Calculated properties

r²SCAN molecular dynamics predicts that one impact of a neutral 25 eV Ar atom on β-Si3N4(0001) (6.0 NH2, 6.0 NH per nm²) after NH2 → F exchange at 4.0 per nm² (incident along the normal, aimed at a point 0.1 Å from the highest Si atom, on a line that passes 0.54 Å from H 0.8 Å above the top and 0.95 Å from N at the top, slab at 0 K) (remark: not checked against measurements; the total energy wasn't well conserved; one trajectory, not a mean) has a kinetic energy of the reflected Ar of 4.14 eV and a share of its energy that the reflected Ar keeps of 16.6 %.
r²SCAN molecular dynamics predicts that one impact of a neutral 35 eV Ar atom on clean MgO(100) (θ = 0°, impact point 0.1 Å from the topmost atom, O, trajectory 0.09 Å from top-level O and 0.10 Å from Mg lying 2.1 Å beneath the top, T = 0 K) (remark: not checked against measurements; the total energy wasn't well conserved; one trajectory, not a mean) has a kinetic energy of the reflected Ar of 5.36 eV and a share of its energy that the reflected Ar keeps of 15.3 %.
r²SCAN molecular dynamics gives one impact of a neutral 35 eV Ar atom on clean (100) surface of Si0.5Ge0.5 with a p(2×2) arrangement of buckled dimers (incident along the normal, aimed at a point 0.1 Å from the highest atom, which is Ge, on a line that passes 0.09 Å from Ge at the top and 1.84 Å from Ge 1.7 Å below the top, slab at 0 K) (remark: not checked against measurements; the slab is thin for this impact; one trajectory, not a mean) a kinetic energy of the reflected Ar of 2.79 eV, a share of its energy that the reflected Ar keeps of 8.0 %, an exit angle of the reflected Ar (from the normal) of 21 degrees and a scattering angle of the reflected Ar (from its incident direction) of 159 degrees.
r²SCAN molecular dynamics gives one impact of a neutral 15 eV Ar atom on clean Ge(100)-p(2×2) with buckled dimers (normal incidence, impact parameter 1.00 Å to Ge (1.6 Å below the top) and 1.57 Å to another Ge (3.0 Å below the top), slab at 0 K) (remark: not checked against measurements; one trajectory, not a mean) a kinetic energy of the reflected Ar of 3.91 eV, a share of its energy that the reflected Ar keeps of 26.1 %, an exit angle of the reflected Ar (from the normal) of 34 degrees and a scattering angle of the reflected Ar (from its incident direction) of 146 degrees.
r²SCAN molecular dynamics gives one impact of a neutral 15 eV Ar atom on amorphous Al2O3 with no surface termination (θ = 0°, impact point 0.1 Å from the topmost atom, O, trajectory 0.10 Å from top-level O and 1.49 Å from Al lying 0.5 Å beneath the top, T = 0 K) (remark: not checked against measurements; the total energy wasn't well conserved; one trajectory, not a mean; a learned potential made the glass) a kinetic energy of the reflected Ar of 0.15 eV and a share of its energy that the reflected Ar keeps of 1.0 %.
r²SCAN molecular dynamics gives one impact of a neutral 25 eV Ar atom on hydroxylated α-cristobalite SiO2(101) surface (4.9 ≡Si–OH per nm²) with HCl added at 2.5 per nm² (incident along the normal, on a line that passes 1.64 Å from O 0.3 Å below the top and 1.97 Å from H at the top, slab at 0 K) (remark: not checked against measurements; the total energy wasn't well conserved; one trajectory, not a mean) a kinetic energy of the reflected Ar of 0.62 eV and a share of its energy that the reflected Ar keeps of 2.5 %.
r²SCAN molecular dynamics gives one impact of a neutral 25 eV Ar atom on bare m-HfO2(-111) surface (impact at θ_i = 30°, aimed 0.55 Å off Hf lying 1.2 Å below the top and 1.68 Å off O lying 0.6 Å below the top, slab held at 0 K) (remark: not checked against measurements; one trajectory, not a mean) a kinetic energy of the reflected Ar of 12.18 eV, a share of its energy that the reflected Ar keeps of 48.7 %, an exit angle of the reflected Ar (from the normal) of 24 degrees and a scattering angle of the reflected Ar (from its incident direction) of 135 degrees.